Simulation summary

rev-vdW-DF2 run on pristine Cu(111), ordered monolayer of the thiol C11H24OS (R-SH → RS* + ½ H2, R = 11-hydroxyundecyl), 4.55 molecules/nm², 1 per cell (remark: not checked against measurements) finished: work function of the uncoated surface = 5.08 eV
rev-vdW-DF2 run on pristine Mo(110), ordered monolayer of the carboxylic acid C5H10O2 (R-COOH → RCOO* + ½ H2, R = butyl), 3.58 molecules/nm², 1 per cell (remark: not checked against measurements) finished: work function of the uncoated surface = 4.86 eV